DFT results

orthorhombic SnGaLaCa (Amm2) was studied in PET-OMat-S (machine-learned potential), where its formation energy per atom equals -0.7 eV/atom.

WZnAl2 (I-4m2) was studied in r²SCAN, where its formation energy per atom equals -0.1 eV/atom.

Within PBEsol, trigonal In4Co6PdAu (P3m1) is found to have a formation energy per atom of 0.2 eV/atom.

Within r²SCAN, tetragonal PdPt5V4 (P4/mmm) is found to have a formation energy per atom of -0.6 eV/atom.

Ni5BiIn9 (P31m) was studied in PBEsol, where its formation energy per atom equals 0.0 eV/atom.

orthorhombic AlAgS2 (Pna2_1) was studied in MACE-MPA-0 (machine-learned potential), where its formation energy per atom equals -0.8 eV/atom.

cubic Rh7Ir (Fm-3m) was studied in LDA+SOC (remark: doubtful: it includes the strain energy of another functional's geometry), where its formation energy per atom equals 0.0 eV/atom.

Within r²SCAN, tetragonal CrGeAl2 (I4/mmm) is found to have a formation energy per atom of 0.0 eV/atom.

Within HSE06, monoclinic Si3CSe8 (C2) is found to have a formation energy per atom of -0.1 eV/atom.

orthorhombic Ni3Co5 (Cmmm) was studied in LDA (remark: doubtful: it includes the strain energy of another functional's geometry), where its formation energy per atom equals 0.0 eV/atom.

Within rMS-RPBEl, orthorhombic Ag5Si (Amm2) (remark: doubtful: it includes the strain energy of another functional's geometry) is found to have a formation energy per atom of 0.1 eV/atom.

Within PET-MAD-S 1.6 (machine-learned potential), cubic KAt (Fm-3m) is found to have a formation energy per atom of -1.6 eV/atom.

Within PET-MAD-S 1.6 (machine-learned potential), Rb2CaF2I2 (I4/mmm) is found to have a formation energy per atom of -2.7 eV/atom.

In experiments on Pt0.7Ni0.3 (alloy, Fm-3m), the formation enthalpy is -7.238 kJ/mol, or -0.07502 eV/atom (298 K, solid solution, from solid Pt and Ni). Within r²SCAN, monoclinic Ni3Pt7 (C2/m) (ferromagnetic) is found to have a formation energy per atom of -0.1 eV/atom.

orthorhombic BiGaO4 (Cmmm) was studied in TPSS, where its formation energy per atom equals -1.3 eV/atom.

Within r²SCAN+rVV10, tetragonal PdBaSiGe2 (I4mm) (remark: doubtful: it includes the strain energy of another functional's geometry) is found to have a formation energy per atom of -0.6 eV/atom.

Within HSE06, monoclinic PtSn2TaS8 (P2/m) (remark: doubtful: it includes the strain energy of another functional's geometry) is found to have a formation energy per atom of -0.5 eV/atom.

Within HSE06, Li7Sn (P-1) is found to have a formation energy per atom of -0.2 eV/atom.

Within r²SCAN, orthorhombic Pd2Co2Si (Cmmm) is found to have a formation energy per atom of -0.1 eV/atom.

Within r²SCAN, monoclinic Sn2Cs2O5 (C2/m) is found to have a formation energy per atom of -1.7 eV/atom.

Within PBEsol, tetragonal ZrCuP2 (P4/nmm) is found to have a formation energy per atom of -0.9 eV/atom.

Within LDA, Sn7C6Si (R3m) (remark: doubtful: it includes the strain energy of another functional's geometry) is found to have a formation energy per atom of 1.0 eV/atom.

Ta2Ni2AlIn (P-4m2) was studied in SevenNet-l3i5 (machine-learned potential), where its formation energy per atom equals -0.1 eV/atom.

Within optB88-vdW, BeCu2F4 (I-42m) (remark: doubtful: it includes the strain energy of another functional's geometry) is found to have a formation energy per atom of -2.0 eV/atom.